{"formula": "pristine monoclinic HfO2(001)", "case": "etch step Cl2(g) → Cl (on 1 Hf and 1 O) + Cl (on 2 Hf) (Cl2 breaking its Cl-Cl bond), periodic surface cell, 1.06 nm² in area", "xc": "r2SCAN+rVV10", "remark": "the saddle covers only a later part of the step; the saddle may be that of another motion; the surface is metastable, as it has a lower form", "Bader charge of the reacting Hf atom at the transition state [e]": 2.65, "Bader charge of the reacting O atom at the transition state [e]": -0.93}